Calculated properties

crystal  symmetry  system  method  remark  result
Gd-In compound Gd2In  P63/mmc, No. 194  -  PBEsol+U  -  density of states within about 0.4 eV of the Fermi level 0.960 states/eV per atom; spin polarisation near the Fermi level 34.23 %; largest spin moment on one atom 7.139 μB
Pb3ZnS3Se  P3m1  -  DFT-PBEsol  -  formation energy -0.4 eV/atom
BaSrAuGe (barium strontium gold germanide)  R3m, No. 160  -  DFT-PBEsol  -  formation energy -0.6 eV/atom
YTlPbI6 (yttrium thallium lead iodide)  P312, No. 149  -  BLYP  -  elastic constant C33 10.90 GPa; elastic constant C44 3.78 GPa; Poisson's ratio (Hill average) 0.332; longitudinal speed of sound in a polycrystal 1.870 km/s; transverse speed of sound in a polycrystal 0.937 km/s; elastic Debye temperature 83.70 K
Zn2Si (zinc silicide)  Fm-3m, No. 225  biaxially strained by -1% in the (001) plane  OFR2  -  density of states within about 0.2 eV of the Fermi level 0.208 states/eV per atom; mean Fermi velocity 9.908 10⁵ m/s; energy relative to the unstrained cell 0.815 meV/atom; mean in-plane stress, positive in tension -0.585 GPa
Mg3PCl3  Pm-3m  -  TASK  -  electron effective mass 0.40 m_e
Zr4CN3  R-3m, No. 166  +1.5% shear deformation between [0001] and [1-100]  DFT-r2SCAN  -  lowest optical phonon at the zone centre (negative if imaginary) 119.2 cm⁻¹
PbBr2 (lead bromide)  Pnma, No. 62  lattice parameters set to PbCl2 values  DFT-PBEsol  -  calculated smallest direct gap 3.030 eV
Ca2HgPb  Fm-3m  -  r2SCAN-L  doubtful: the gap is so narrow that the bands may be crossed or inverted  calculated band gap 0.1 eV
Ba2SbCl  R-3m, No. 166  -  PET-OMAD-S (machine-learned potential)  -  formation energy -1.6 eV/atom
LuAlB2O6  R-3, No. 148  -  OFR2  -  electron effective mass 1.33 m_e
Sc6Ga2O  Fm-3m  -  DFT-HSE06  -  calculated band gap 0.0 eV